1. Co3NiGeSi3 (space group R3, rhombohedral), ε_biax = +2% in the (0001) plane, all other strains zero: PBEsol (remark: doubtful) strain energy E_s 13.03 meV/atom